Ba2SrAs2 [#164], under biaxial strain of -1.5% in the (0001) plane; HSE06; lowest optical phonon at the zone centre (negative if imaginary): 69.29 cm⁻¹
NbAu4 [#87]; r²SCAN; lowest optical phonon at the zone centre (negative if imaginary): 76.97 cm⁻¹
CaY2SnO6 [R3]; r²SCAN+D3(BJ); lowest optical phonon at the zone centre (negative if imaginary): 153.1 cm⁻¹; mean electronic relative permittivity: 3.760; long-wavelength refractive index (mean over directions): 1.939; birefringence (extraordinary less ordinary index): -0.052
CaMgAu2 [#123], [100]–[001] shear strain: +2.4%; HISS; lowest optical phonon at the zone centre (negative if imaginary): 58.92 cm⁻¹